Computed values

Pd8Ge2Bi in C2/m by DFT-r2SCAN => avg. NN distance at the Ge site (9 neighbors) 2.555 angstrom